Calculations on the (11-20) surface of ZnSiN2 (space group P3m1) (10.7 Å film) with DFT (PBE) yield a calculated energy band gap of 0.95 eV.